DFT results

BaAgP (#198) / r²SCAN+rVV10 / Pugh ratio (K/G): 2.78 / longitudinal sound velocity: 3.45 km s⁻¹ / transverse sound velocity: 1.70 km s⁻¹ / Debye sound velocity vD: 1.91 km s⁻¹ / θD: 191 K / amorphous limit of the lattice thermal conductivity: 0.43 W/(m·K)
LaYNiPt (#38) / r2SCAN / ωp: 4.30 eV / square root of the mean-square Fermi velocity: 4.71 ×10⁵ m/s / product of electrical resistivity ρ and carrier mean free path λ: 13.2 ×10⁻¹⁶ Ω m² / min. plasma freq.: 3.40 eV / ωp,max: 4.86 eV / resistivity scaling figure of merit ρλ for the best axis: 11.0 ×10⁻¹⁶ Ω m²
Sr2Au5Sn3 (#72) / r2SCAN / formation energy: -0.57 eV/atom
Nb4SiBi2 (#140) / r2SCAN / number of electrons in occupied 4d states per Nb atom: 4.4 / normalized first moment of the occupied Nb 4d projected density of states about EF: -2.55 eV / number of electrons in occupied 3p states per Si atom: 2.7 / normalized first moment of the occupied Si 3p projected density of states about EF: -4.59 eV / number of electrons in occupied 6s states per Bi atom: 1.6 / normalized first moment of the occupied Bi 6s projected density of states about EF: -11.74 eV
Na2SO4·8H2O (#2) / r²SCAN+rVV10 / compression modulus: 31 GPa
Sr5Sn4 (#12) / r2SCAN / 400–700 nm absorption cross section per volume of a sphere in water in the small-particle limit: 14 μm²/μm³ / 700–1350 nm absorption cross section per volume of a sphere in water in the small-particle limit: 3.5 μm²/μm³
ScCuSi (#62) / r2SCAN / electronic density of states at the Fermi level N(EF): 0.30 per eV per atom
TlMn(PO4)2 (R-3) / r2SCAN / average spin moment ms per Mn site including the moments it induces: 2.64 μ_B
Fe3Cr2Sn(PO4)6 (P1) / r²SCAN+U / DOS at EF with SOC: 0.22 per eV per atom
Sc3Ir4Si4 (#71) / r2SCAN / real permittivity ε′ at 633 nm: 5.8 / Im(ε) at 633 nm: 17
Zn2Cr3O8 (#186) / r²SCAN+U / modulus of elasticity in shear: 63.8 GPa / modulus of elasticity: 170 GPa / lateral contraction ratio ν: 0.33 / calculated density: 5.10 g/cm^3 / bulk modulus (K): 163 GPa / universal anisotropy: 1.3
ordered K0.5Li0.5GaH4 (#148) / r²SCAN shifted to the HSE06 gap / ordinary refractive index at 589 nm: 1.73 / refractive index for 589 nm light polarised parallel to the c-axis: 1.72
YNi2Pt3 (#191) / r2SCAN / number of electrons in occupied 4d states per Y atom: 2.0 / normalized first moment of the occupied Y 4d projected density of states about EF: -3.12 eV / number of electrons in occupied 3d states per Ni atom: 8.8 / normalized first moment of the occupied Ni 3d projected density of states about EF: -1.61 eV / number of electrons in occupied 5d states per Pt atom: 9.0 / normalized first moment of the occupied Pt 5d projected density of states about EF: -3.86 eV
PdAsS (#60) / HSE06 / calculated Eg (direct): 1.62 eV / calculated Eg^SOC: 1.46 eV
Ba2LaFe3O8 (P4/mmm) / r²SCAN+U / compression modulus: 140 GPa
ordered RbSr0.5Ca0.5F3 (#14) / r²SCAN+SOC / spin splitting ΔEVB: 0.00 meV / valence-band spin-splitting coefficient α: 0.00 eV Å / spin splitting ΔCB: 0.00 meV / conduction-band spin-splitting coefficient α: 0.00 eV Å
Sb2Te (Cmcm) / r²SCAN+rVV10 / real permittivity ε′ at 633 nm: -33 / Im(ε) at 633 nm: 13
C13H16I2N4O (P-1) / r²SCAN+rVV10 / formation energy: -0.15 eV/atom
TiNiRhCu (#47) / r2SCAN / C44: 124 GPa / C55: 131 GPa / C66: 122 GPa
Pd2Ag (I4/mmm) / r2SCAN / modulus of elasticity in shear: 51.4 GPa / modulus of elasticity: 139 GPa / lateral contraction ratio ν: 0.35 / calculated density: 11.4 g/cm^3 / bulk modulus (K): 154 GPa / universal anisotropy: 1.2
YAuSi (#71) / r2SCAN / CIE L*: 76 / a* coordinate in CIELAB color space: 4 / colour coordinate b*: 12 / chroma in the CIE L*a*b* colour space: 13
CrBON (#26) / r2SCAN / average partial charge on chromium by Bader partitioning: 1.09 e / average partial charge on boron by Bader partitioning: 2.33 e / average partial charge on oxygen by Bader partitioning: -1.51 e / average partial charge on nitrogen by Bader partitioning: -1.90 e
ordered Ta2.2Nb0.8B4 (#71) / r2SCAN / R at λ = 450 nm: 49 % / R at λ = 550 nm: 49 % / R at λ = 633 nm: 55 % / R at λ = 650 nm: 56 %
ordered MgW0.5Mo0.5O3 (#1) / HSE06 / calculated energy band gap: 1.52 eV
AlPTe4 (P-42c) / r²SCAN+rVV10 / distance between the nearest phosphorus and tellurium atoms: 2.53 Å / distance between the nearest aluminum and tellurium atoms: 2.62 Å
Ca2Zn4Ga3Si (P-4m2) / r2SCAN / average partial charge on calcium by Bader partitioning: 1.39 e / average partial charge on zinc by Bader partitioning: -0.23 e / average partial charge on gallium by Bader partitioning: -0.44 e / average partial charge on silicon by Bader partitioning: -0.53 e
ordered Hf0.5Ti0.5 (#63) / r2SCAN / spontaneous magnetization: 0.048 T / spin polarisation at the Fermi level: -9 %
Nb12RhAu3 (#47) / r2SCAN / ωp: 2.66 eV / square root of the mean-square Fermi velocity: 1.86 ×10⁵ m/s / product of electrical resistivity ρ and carrier mean free path λ: 14.8 ×10⁻¹⁶ Ω m² / min. plasma freq.: 2.57 eV / ωp,max: 2.72 eV / resistivity scaling figure of merit ρλ for the best axis: 14.5 ×10⁻¹⁶ Ω m²
Y4IrZn3 (#123), 193Ir Mössbauer spectrum / r2SCAN / δ(Ir) relative to metallic Ir: 1.64 mm/s
Pd5Zn2Al (Pbam) / r2SCAN / ε″ (interband, 3 eV): 9.0 / ε″ (interband, 5 eV): 5.0
Rb3VOF5 (#107) / r²SCAN+U / me* (DOS): 8.2 mₑ / effective density of states in the conduction band at 300 K: 5.9e+20 cm^-3 / energy separation to the next conduction band of the same spin: 0.00 eV / separation between the spin-up and spin-down conduction band minima: 0.76 eV / effective mass of a hole (m*h): 37 mₑ / density of states effective mass of holes: 16 mₑ
C14H22Cl4N2NiO10 (#2) / r²SCAN+rVV10 / distance between the nearest nickel and oxygen atoms: 2.00 Å